With r2SCAN with HSE06 band edges, we obtain for V_Mg in orthorhombic WMg₃N₄ in Pmn2₁, orthorhombic (2a site at (0, 0.16, 0)) a unpaired electrons (charge -1) of 1 and a unpaired electrons (charge -2) of 0.00.